Computed values

When the reaction SiF4(g) → SiF3* + F* (dissociative adsorption) at the two atoms of one dimer (bare Si and bare Si) on (2×1)-reconstructed Si(001) slab with the remaining surface sites capped by Cl atoms (2.36 nm² cell) is calculated with rev-vdW-DF2//r²SCAN+rVV10 (remark: r2SCAN+rVV10 missed its lab check on barriers), the activation barrier (from the adsorbed state) is 0.43 eV, the transition-state energy (relative to the separated reactants) is 0.13 eV, the reverse barrier is 1.77 eV and the overall barrier (largest rise from any state to a later one) is 0.43 eV.
When the reaction O-SiH2I* + H2O → O-SiH2(OH)* + HI (co-reactant's ligand exchange; following O-H* + SiH2I2 → O-SiH2I* + HI; the grafted Si is bonded to one O of the surface) on non-crystalline SiO₂ with 4.1 surface OH per nm² (1.45 nm² cell) is calculated with r²SCAN+rVV10 (remark: this method missed its lab check on barriers; one patch of a glass that a learned potential made), the activation barrier (from the adsorbed state) is 0.62 eV, the transition-state energy (relative to the separated reactants) is 0.06 eV and the reverse barrier (from the adsorbed products) is 0.74 eV.
We ran r²SCAN+rVV10 on the reaction Hhfac → C5HF6O2* + H* (by C-H scission; Hhfac = hexafluoroacetylacetone (enol)) on bare Mo(110) slab (1.12 nm² cell) (remark: this method missed its lab check on barriers) and found that its activation barrier (from the adsorbed state) is 0.71 eV and its transition-state energy (relative to the separated reactants) is -2.94 eV.
When the reaction O-HfCl3* + H2O → O-HfCl2(OH)* + HCl (co-reactant's ligand exchange; following O-H* + HfCl4 → O-HfCl3* + HCl; the grafted Hf is bonded to two O and one OH of the surface; one surface proton has also moved) on hydroxylated HfO₂ (monoclinic) (001), 7.6 bridging OH/nm^2 (1.06 nm² cell) is calculated with HSE06-D3(BJ)//r²SCAN+rVV10 (remark: r2SCAN+rVV10 missed its lab check on barriers; a higher saddle may lie on the way; a lower path may exist; no saddle was found; the barrier may be largely the molecule's release from another site), the activation barrier (from the adsorbed state) is 1.59 eV.